First-principles data

When the reaction CH3CH2I* → CH2CH2I* + H* on Ru(0001) precovered with 2.5 acac per nm² (1.59 nm² cell, acac: acetylacetonate) is calculated with r²SCAN+rVV10//rev-vdW-DF2 (remark: the same calculation in rev-vdW-DF2 missed its lab check on clean surfaces' barriers; the barrier may be too high, as the path starts above the reactants' lowest state; the clean surface's cell may differ in width; the clean surface's value is doubtful), the energy of the transition state less that on the clean surface, both relative to the gas is 2.01 eV.